Simulation summary

Cd2PAt in I-42d
functional: hybrid DFT (HSE06)
theoretical Eg: 1.48 eV

VLiF6 in C2/m, +2.4% strain along the [001] axis, no transverse cell relaxation
functional: optB88-vdW
theoretical Eg: 3.05 eV